DFT results

Within WC, monoclinic CoNiAl<sub>2</sub> (space group P2/m, monoclinic) is found to have a total magnetic moment per atom of 0.16 μB/atom.